Formula & System & Method & Remark & C_Q(¹⁷O) [MHz] & Quadrupole asymmetry parameter η \\
\hline
a-InGaZnO$_4$ (low density, 4.75 g/cc) & O atom (bonded to 1 Ga and 2 Zn at 1.77 to 1.90 Å), defect-free, quenched sample 3 & DFT (r2SCAN) & such values missed their lab check; a learned potential made the glass & 4.75 & 0.55 \\